DFT results

optB88-vdW run on Ag2GeS3SeSr in P21 finished: computed E_gap = 0.45 eV